With r²SCAN, we obtain for Sr2CaV2O8 in R-3m a distance to the next valence band of 0.00 eV.
Calculations on CaVSbO₆ in P3̄1c, no. 163 with r²SCAN yield a distance to the next valence band of 0.00 eV.
With r²SCAN, we obtain for Nb₂O₅ in P1, no. 1 a distance to the next valence band of 0.01 eV.
Calculations on Ag₅VO₄F₂ in Amm2, no. 38 with r²SCAN yield a distance to the next valence band of 0.34 eV.
With r²SCAN, we obtain for LaRhO₃ in Cmcm, no. 63 a distance to the next valence band of 0.52 eV.
Calculations on CaInAlF₆ in P312, no. 149 with r²SCAN yield a distance to the next valence band of 2.69 eV.
With r2SCAN+rVV10, we obtain for C₂H₂BF₃IN in P2₁/c, no. 14 a distance to the next valence band of 0.00 eV.
Calculations on C15H12FN3O in P21 with r2SCAN+rVV10 yield a distance to the next valence band of 0.00 eV.
Calculations on GaTiTaO₆ in P4₂nm, no. 102 with r²SCAN yield a distance to the next valence band of 0.31 eV.
With r2SCAN+rVV10, we obtain for Na₂SrThCl₈ in P2/m, no. 10 a distance to the next valence band of 0.05 eV.
With r²SCAN, we obtain for cuspidine (Ca₄Si₂O₇F₂) a distance to the next valence band of 0.00 eV.
With r2SCAN+rVV10, we obtain for Fr₂PCl₇ in Fm3̄m, no. 225 a distance to the next valence band of 0.00 eV.
With r²SCAN, we obtain for Sr₂ScSbO₆ in I4/m, no. 87 a distance to the next valence band of 0.00 eV.
Calculations on TaCl₂F₂ in Immm, no. 71 with r2SCAN+rVV10 yield a distance to the next valence band of 2.21 eV.
With r²SCAN, we obtain for Na₅Nd₄Si₄O₁₆F in I4̄, no. 82 a distance to the next valence band of 0.00 eV.
With r²SCAN, we obtain for Mg₂ZnN₂ in C2/m, no. 12 a distance to the next valence band of 0.61 eV.
Calculations on LiAc(CO₃)₂ in C2/c, no. 15 with r²SCAN yield a distance to the next valence band of 0.00 eV.
With r²SCAN, we obtain for Li2O2 in R3m a distance to the next valence band of 0.00 eV.
Calculations on Na₃B₅O₈S in P2₁/c, no. 14 with r²SCAN yield a distance to the next valence band of 0.00 eV.
With r²SCAN, we obtain for Li₄CuNBr₂ in Immm, no. 71 a distance to the next valence band of 0.00 eV.
Calculations on C₁₅H₁₂ClN₃O₅ in P2₁, no. 4 with r2SCAN+rVV10 yield a distance to the next valence band of 0.00 eV.
Calculations on Si₅O(PO₄)₆ in R3̄, no. 148 with r²SCAN yield a distance to the next valence band of 0.00 eV.
With r²SCAN, we obtain for Na₃Li(NO₃)₄ in R32, no. 155 a distance to the next valence band of 0.00 eV.
With r²SCAN, we obtain for Na₂LiSc₃Se₆ in C2/m, no. 12 a distance to the next valence band of 0.00 eV.